{"compound": "rhombohedral GeSc2Te4", "space_group": "R3m", "method": "r2SCAN+rVV10", "mass density [g/cc]": 5.397, "nearest-neighbor distance averaged over all atoms [angstrom]": 2.842, "lattice parameter a [angstrom]": 4.081, "lattice parameter c [angstrom]": 43.06, "mean distance between the scandium site and the 6 closest atoms [angstrom]": 2.927}
{"compound": "TiNb2Si2", "space_group": "P4/mbm", "method": "r2SCAN meta-GGA", "mass density [g/cc]": 6.199, "nearest-neighbor distance averaged over all atoms [angstrom]": 2.514, "lattice parameter a [angstrom]": 6.667, "lattice parameter c [angstrom]": 3.494, "mean distance between the niobium site and the 6 closest atoms [angstrom]": 2.638}
{"compound": "tetragonal TaRuO4", "space_group": "I4_1md", "method": "r2SCAN meta-GGA", "mass density [g/cc]": 8.540, "nearest-neighbor distance averaged over all atoms [angstrom]": 1.968, "lattice parameter a [angstrom]": 6.761, "lattice parameter c [angstrom]": 5.887, "mean distance between the ruthenium site and the 6 closest atoms [angstrom]": 2.030}
{"compound": "tetragonal Ir2HfLa", "space_group": "P4/mmm", "method": "r2SCAN meta-GGA", "mass density [g/cc]": 14.66, "nearest-neighbor distance averaged over all atoms [angstrom]": 2.876, "lattice parameter a [angstrom]": 3.250, "lattice parameter c [angstrom]": 7.524, "mean distance between the iridium site and the 13 closest atoms [angstrom]": 3.073}
{"compound": "rhombohedral B2Al3P3Sb2", "space_group": "R3m", "method": "r2SCAN meta-GGA", "mass density [g/cc]": 3.662, "nearest-neighbor distance averaged over all atoms [angstrom]": 2.266, "lattice parameter a [angstrom]": 3.799, "lattice parameter c [angstrom]": 47.78, "mean distance between the boron site and the 4 closest atoms [angstrom]": 2.255}
{"compound": "rhombohedral WCd2MgO6", "space_group": "R3", "method": "DFT (PBEsol)", "mass density [g/cc]": 7.591, "nearest-neighbor distance averaged over all atoms [angstrom]": 1.991, "lattice parameter a [angstrom]": 5.412, "lattice parameter c [angstrom]": 13.69}
{"compound": "ZrPtSSe3", "space_group": "Pm", "method": "r2SCAN+D3(BJ)", "mass density [g/cc]": 6.849, "nearest-neighbor distance averaged over all atoms [angstrom]": 2.499, "lattice parameter a [angstrom]": 5.957, "b lattice parameter [angstrom]": 3.703, "lattice parameter c [angstrom]": 6.104, "angle β between the conventional lattice vectors a and c [°]": 90.88}
{"compound": "monoclinic InCdZnPN4", "space_group": "Pc", "method": "r2SCAN meta-GGA", "mass density [g/cc]": 6.345, "nearest-neighbor distance averaged over all atoms [angstrom]": 1.833, "lattice parameter a [angstrom]": 5.369, "b lattice parameter [angstrom]": 5.739, "lattice parameter c [angstrom]": 8.369, "angle β between the conventional lattice vectors a and c [°]": 129.6}
{"compound": "cubic Mg4SiGeO8", "space_group": "F-43m", "method": "r2SCAN meta-GGA", "mass density [g/cc]": 3.988, "nearest-neighbor distance averaged over all atoms [angstrom]": 1.812, "lattice parameter a [angstrom]": 8.158, "average nearest-neighbor distance around Si (CN = 4) [angstrom]": 1.673, "average nearest-neighbor distance around Ge (CN = 4) [angstrom]": 1.771}
{"compound": "orthorhombic VHfN2", "space_group": "Pmmn", "method": "r2SCAN meta-GGA", "remark": "not the ground state; doubtful", "mass density [g/cc]": 10.38, "nearest-neighbor distance averaged over all atoms [angstrom]": 2.110, "lattice parameter a [angstrom]": 3.090, "b lattice parameter [angstrom]": 4.356, "lattice parameter c [angstrom]": 6.121, "mean distance between the vanadium site and the 6 closest atoms [angstrom]": 2.159}
{"compound": "PbFCl-type SrFI", "method": "r2SCAN meta-GGA", "mass density [g/cc]": 4.660, "nearest-neighbor distance averaged over all atoms [angstrom]": 2.813, "lattice parameter a [angstrom]": 4.252, "mean distance between the fluorine site and the 12 closest atoms [angstrom]": 3.054, "experiment": "a = 4.253, c = 8.833 Å (PbFCl type)"}
{"compound": "monoclinic PbB2SeS3", "space_group": "C2", "method": "r2SCAN meta-GGA", "mass density [g/cc]": 4.763, "nearest-neighbor distance averaged over all atoms [angstrom]": 2.115, "lattice parameter a [angstrom]": 5.254, "b lattice parameter [angstrom]": 10.40, "lattice parameter c [angstrom]": 5.718, "angle β between the conventional lattice vectors a and c [°]": 115.6}
{"compound": "monoclinic InTl3K2Br6", "space_group": "C2", "method": "r2SCAN meta-GGA", "mass density [g/cc]": 4.834, "nearest-neighbor distance averaged over all atoms [angstrom]": 3.300, "lattice parameter a [angstrom]": 8.132, "b lattice parameter [angstrom]": 14.17, "lattice parameter c [angstrom]": 8.133, "angle β between the conventional lattice vectors a and c [°]": 109.5}
{"compound": "cubic CoS", "space_group": "F-43m", "method": "r2SCAN meta-GGA", "mass density [g/cc]": 5.063, "nearest-neighbor distance averaged over all atoms [angstrom]": 2.132, "lattice parameter a [angstrom]": 4.924, "mean distance between the cobalt site and the 4 closest atoms [angstrom]": 2.132, "experiment": "CoS (P63/mmc): density 5.95 g/cm³"}
{"compound": "tetragonal V2YLaO8", "space_group": "I-4m2", "method": "r2SCAN meta-GGA", "mass density [g/cc]": 4.445, "nearest-neighbor distance averaged over all atoms [angstrom]": 1.823, "lattice parameter a [angstrom]": 7.303, "lattice parameter c [angstrom]": 6.413, "average nearest-neighbor distance around La (CN = 8) [angstrom]": 2.478, "average nearest-neighbor distance around Y (CN = 8) [angstrom]": 2.406}
{"compound": "Ga7NP6", "space_group": "I-4m2", "method": "r2SCAN meta-GGA", "mass density [g/cc]": 4.348, "nearest-neighbor distance averaged over all atoms [angstrom]": 2.288, "lattice parameter a [angstrom]": 3.771, "lattice parameter c [angstrom]": 36.96, "mean distance between the phosphorus site and the 4 closest atoms [angstrom]": 2.338}
{"compound": "rhombohedral Zn3Mg2S2Se3", "space_group": "R3m", "method": "r2SCAN meta-GGA", "mass density [g/cc]": 3.985, "nearest-neighbor distance averaged over all atoms [angstrom]": 2.425, "lattice parameter a [angstrom]": 4.003, "lattice parameter c [angstrom]": 49.18, "mean distance between the magnesium site and the 4 closest atoms [angstrom]": 2.486}
{"compound": "tetragonal Cd4RbP2As", "space_group": "P4/mmm", "method": "HSE06 hybrid DFT", "mass density [g/cc]": 5.248, "nearest-neighbor distance averaged over all atoms [angstrom]": 2.807, "lattice parameter a [angstrom]": 4.465, "lattice parameter c [angstrom]": 10.67, "mean distance between the cadmium site and the 4 closest atoms [angstrom]": 2.746}
{"compound": "hexagonal Ni2Dy2Te", "space_group": "P-6m2", "method": "DFT (PBEsol)", "mass density [g/cc]": 8.719, "nearest-neighbor distance averaged over all atoms [angstrom]": 2.725, "lattice parameter a [angstrom]": 4.030, "lattice parameter c [angstrom]": 7.720, "mean distance between the dysprosium site and the 9 closest atoms [angstrom]": 2.991}
{"compound": "trigonal Zn2KCsP2", "space_group": "P-3m1", "method": "r2SCAN meta-GGA", "mass density [g/cc]": 3.846, "nearest-neighbor distance averaged over all atoms [angstrom]": 2.772, "lattice parameter a [angstrom]": 4.078, "lattice parameter c [angstrom]": 10.93, "mean distance between the potassium site and the 12 closest atoms [angstrom]": 3.462}
{"compound": "thortveitite-type Cr2P2O7", "method": "r2SCAN meta-GGA", "remark": "not the ground state", "mass density [g/cc]": 3.574, "nearest-neighbor distance averaged over all atoms [angstrom]": 1.612, "lattice parameter a [angstrom]": 7.067, "b lattice parameter [angstrom]": 8.421, "lattice parameter c [angstrom]": 4.585, "angle β between the conventional lattice vectors a and c [°]": 108.8}
{"compound": "rhombohedral Ge3Sn11", "space_group": "R3m", "method": "r2SCAN meta-GGA", "mass density [g/cc]": 5.547, "nearest-neighbor distance averaged over all atoms [angstrom]": 2.724, "lattice parameter a [angstrom]": 4.517, "lattice parameter c [angstrom]": 77.44, "mean distance between the tin site and the 4 closest atoms [angstrom]": 2.783}
{"compound": "cubic NiYLiSi", "space_group": "F-43m", "method": "r2SCAN meta-GGA", "mass density [g/cc]": 5.071, "nearest-neighbor distance averaged over all atoms [angstrom]": 2.688, "lattice parameter a [angstrom]": 6.208, "mean distance between the nickel site and the 8 closest atoms [angstrom]": 2.688}
{"compound": "triclinic GaAl3Ca6As8", "space_group": "P1", "method": "r2SCAN meta-GGA", "mass density [g/cc]": 3.775, "nearest-neighbor distance averaged over all atoms [angstrom]": 2.608, "lattice parameter a [angstrom]": 6.636, "b lattice parameter [angstrom]": 8.225, "lattice parameter c [angstrom]": 8.235, "average nearest-neighbor distance around Al (CN = 4) [angstrom]": 2.469}